bond scission of adsorbed BH2 that gives BH* and H* on ruthenium (10-15) / harmonic transition-state theory on RPBE//rev-vdW-DF2 / log10(k_f/s⁻¹) at 200 °C: 12.0 / log10(k_f/s⁻¹) at 300 °C: 12.2 / log10(k_f/s⁻¹) at 400 °C: 12.4 / log10 of the site-normalized backward rate constant in s⁻¹ at unit coverages, 300 °C: 10.0
surface reaction AlF(ads) + H(ads) → Al(ads) + HF(ads) on Ir(111) / harmonic transition-state theory on optB88-vdW//rev-vdW-DF2 (remark: the same calculation in rev-vdW-DF2 missed its lab check on barriers; a lower minimum lies just before the saddle; no saddle was found on the path) / log₁₀(k_1/s⁻¹), forward step, per site with θ = 1 for each adsorbed reactant, T = 200 °C: -12.3 / log₁₀(k_1/s⁻¹), forward step, per site with θ = 1 for each adsorbed reactant, T = 300 °C: -7.5 / log₁₀(k_1/s⁻¹), forward step, per site with θ = 1 for each adsorbed reactant, T = 400 °C: -4.1
elementary step *Al(CH3)3Cl + *Rh(CO)2 → *Al(CH3)2Cl + *Rh(CH3)(CO)2 on the Rh(111) surface / harmonic transition-state theory on rev-vdW-DF2 (remark: this method missed its lab check on barriers; a pose with a barely broken bond is lower; the barrier may be too low, as DFT didn't follow the whole path; only an estimate, as no saddle converged) / log₁₀(k_1/s⁻¹), forward step, per site with θ = 1 for each adsorbed reactant, T = 200 °C: 10.3 / log₁₀(k_1/s⁻¹), forward step, per site with θ = 1 for each adsorbed reactant, T = 300 °C: 10.7 / log₁₀(k_1/s⁻¹), forward step, per site with θ = 1 for each adsorbed reactant, T = 400 °C: 11.0
cleavage of SiH2N(CH3)2* into N(CH3)2* and SiH2* on IrSi(011) terminated by Si (axis convention b < a < c) / harmonic transition-state theory on rev-vdW-DF2 (remark: this method missed its lab check on barriers) / log10(k_f/s⁻¹) at 200 °C: 7.8 / log10(k_f/s⁻¹) at 300 °C: 8.8 / log10(k_f/s⁻¹) at 400 °C: 9.5 / log10 of the site-normalized backward rate constant in s⁻¹ at unit coverages, 300 °C: 10.4
the reaction TaCl5* + H* → TaCl4* + HCl* on Al-terminated Al3Ta(110) / harmonic transition-state theory on rev-vdW-DF2 (remark: this method missed its lab check on barriers; only an estimate, as no saddle converged) / log₁₀(k_1/s⁻¹), forward step, per site with θ = 1 for each adsorbed reactant, T = 200 °C: 3.8 / log₁₀(k_1/s⁻¹), forward step, per site with θ = 1 for each adsorbed reactant, T = 300 °C: 5.3 / log₁₀(k_1/s⁻¹), forward step, per site with θ = 1 for each adsorbed reactant, T = 400 °C: 6.3
surface reaction WO(OH)(ads) + H(ads) → WO(ads) + H2O(ads) on W(110) / harmonic transition-state theory on r2SCAN+rVV10//rev-vdW-DF2 (remark: the same calculation in rev-vdW-DF2 missed its lab check on barriers; the saddle is only one stage's, and another may be higher; DFT didn't follow the whole path) / log₁₀(k_1/s⁻¹), forward step, per site with θ = 1 for each adsorbed reactant, T = 200 °C: -15.3 / log₁₀(k_1/s⁻¹), forward step, per site with θ = 1 for each adsorbed reactant, T = 300 °C: -10.1 / log₁₀(k_1/s⁻¹), forward step, per site with θ = 1 for each adsorbed reactant, T = 400 °C: -6.5 / log10 of the site-normalized backward rate constant in s⁻¹ at unit coverages, 300 °C: 9.7
reaction Al(N(CH3)2)(CH3)* → Al(N(CH3)2)* + CH3* on Mo(111) / harmonic transition-state theory on rev-vdW-DF2 (remark: this method missed its lab check on barriers) / log10(k_f/s⁻¹) at 200 °C: 9.7 / log10(k_f/s⁻¹) at 300 °C: 10.4 / log10(k_f/s⁻¹) at 400 °C: 11.0 / log10 of the site-normalized backward rate constant in s⁻¹ at unit coverages, 300 °C: 9.5
SiCl3_ads → SiCl2_ads + Cl_ads step on the Ru/Si-terminated surface of CsCl-type RuSi(110) / harmonic transition-state theory on optB88-vdW//rev-vdW-DF2 (remark: the same calculation in rev-vdW-DF2 missed its lab check on barriers; the saddle is mainly another motion than the bond's breaking) / log10(k_f/s⁻¹) at 200 °C: 4.7 / log10(k_f/s⁻¹) at 300 °C: 6.2 / log10(k_f/s⁻¹) at 400 °C: 7.3 / log10 of the site-normalized backward rate constant in s⁻¹ at unit coverages, 300 °C: 9.3
surface reaction CH3CN(ads) + O(ads) → CH2CN(ads) + OH(ads) on Cu(111) / harmonic transition-state theory on rev-vdW-DF2 (remark: this method missed its lab check on barriers; a lower minimum lies just before the saddle) / log₁₀(k_1/s⁻¹), forward step, per site with θ = 1 for each adsorbed reactant, T = 200 °C: 10.2 / log₁₀(k_1/s⁻¹), forward step, per site with θ = 1 for each adsorbed reactant, T = 300 °C: 10.4 / log₁₀(k_1/s⁻¹), forward step, per site with θ = 1 for each adsorbed reactant, T = 400 °C: 10.6
formation of Al(N(CH3)2)3F* and TiF3* from Al(N(CH3)2)3* and TiF4* on the Al termination of Al3Ti(110) / harmonic transition-state theory on rev-vdW-DF2 (remark: this method missed its lab check on barriers; only an estimate, as no saddle converged) / log₁₀(k_1/s⁻¹), forward step, per site with θ = 1 for each adsorbed reactant, T = 200 °C: -1.1 / log₁₀(k_1/s⁻¹), forward step, per site with θ = 1 for each adsorbed reactant, T = 300 °C: 1.5 / log₁₀(k_1/s⁻¹), forward step, per site with θ = 1 for each adsorbed reactant, T = 400 °C: 3.3 / log10 of the site-normalized backward rate constant in s⁻¹ at unit coverages, 300 °C: 9.4
the reaction SiClOCH(CH2N(CH3)2)(CH3)* → dmap* + SiCl* on Si-terminated NiSi2(111), dmap: 1-dimethylamino-2-propoxide / harmonic transition-state theory on r2SCAN+rVV10//rev-vdW-DF2 (remark: the same calculation in rev-vdW-DF2 missed its lab check on barriers) / log10(k_f/s⁻¹) at 200 °C: 10.8 / log10(k_f/s⁻¹) at 300 °C: 11.2 / log10(k_f/s⁻¹) at 400 °C: 11.4 / log10 of the site-normalized backward rate constant in s⁻¹ at unit coverages, 300 °C: 8.6
ring-opening step cyclo[CCCHCHCH]* → CCHCHCHC* on Al/Ni-terminated NiAl(110) / harmonic transition-state theory on r2SCAN+rVV10//rev-vdW-DF2 (remark: the same calculation in rev-vdW-DF2 missed its lab check on barriers) / log10(k_f/s⁻¹) at 200 °C: 5.3 / log10(k_f/s⁻¹) at 300 °C: 6.7 / log10(k_f/s⁻¹) at 400 °C: 7.6 / log10 of the reverse rate constant in s⁻¹ at 300 °C: 4.9
CH3C(O)2CHC(CH3)O(a) → CH3C(CH)O(a) + CH3C(O)O(a) on the cobalt (0001) surface / harmonic transition-state theory on RPBE//rev-vdW-DF2 / log10(k_f/s⁻¹) at 200 °C: 10.0 / log10(k_f/s⁻¹) at 300 °C: 10.6 / log10(k_f/s⁻¹) at 400 °C: 11.1 / log10 of the site-normalized backward rate constant in s⁻¹ at unit coverages, 300 °C: -1.9
reaction Rh(acac)3* → Rh(acac)2* + acac* on Si-terminated MnP-type RhSi(011) (axes b < a < c), acac: acetylacetonate / harmonic transition-state theory on optB88-vdW//rev-vdW-DF2 (remark: the same calculation in rev-vdW-DF2 missed its lab check on barriers; the path may rise further; only an estimate, as no saddle converged) / log10(k_f/s⁻¹) at 200 °C: 9.6 / log10(k_f/s⁻¹) at 300 °C: 10.4 / log10(k_f/s⁻¹) at 400 °C: 10.9 / log10 of the site-normalized backward rate constant in s⁻¹ at unit coverages, 300 °C: -19.5 / log10 of the reaction probability per gas-surface collision at 300 °C: 0.0
reaction cyclo[CCHCHCHCH]* → cyclo[CCCHCHCH]* + H* on Si-terminated NbSi2(10-12) / harmonic transition-state theory on rev-vdW-DF2 (remark: this method missed its lab check on barriers; the surface itself rearranges) / log10(k_f/s⁻¹) at 200 °C: 4.5 / log10(k_f/s⁻¹) at 300 °C: 6.0 / log10(k_f/s⁻¹) at 400 °C: 7.1 / log10 of the site-normalized backward rate constant in s⁻¹ at unit coverages, 300 °C: 1.8
reaction cyclo[CH(SiCl)CHCHCHCH]* → cyclo[CH(Si)CHCHCHCH]* + Cl* on Si-terminated TaSi2(10-12) / harmonic transition-state theory on optB88-vdW//rev-vdW-DF2 (remark: the same calculation in rev-vdW-DF2 missed its lab check on barriers) / log10(k_f/s⁻¹) at 200 °C: 7.8 / log10(k_f/s⁻¹) at 300 °C: 8.6 / log10(k_f/s⁻¹) at 400 °C: 9.1 / log10 of the site-normalized backward rate constant in s⁻¹ at unit coverages, 300 °C: 4.8
the reaction SiClF* → SiF* + Cl* on Si-terminated CoSi2(111) / harmonic transition-state theory on rev-vdW-DF2 (remark: this method missed its lab check on barriers) / log10(k_f/s⁻¹) at 200 °C: 4.3 / log10(k_f/s⁻¹) at 300 °C: 5.8 / log10(k_f/s⁻¹) at 400 °C: 6.8 / log10 of the site-normalized backward rate constant in s⁻¹ at unit coverages, 300 °C: 6.9
reaction HCl* → Cl* + H* on Mo/Si-terminated tetragonal MoSi2(110) / harmonic transition-state theory on RPBE//rev-vdW-DF2 (remark: the saddle is mainly another motion than the bond's breaking) / log10(k_f/s⁻¹) at 200 °C: 13.0 / log10(k_f/s⁻¹) at 300 °C: 13.1 / log10(k_f/s⁻¹) at 400 °C: 13.0 / log10 of the site-normalized backward rate constant in s⁻¹ at unit coverages, 300 °C: 3.2 / log10 of the reaction probability per gas-surface collision at 300 °C: -1.4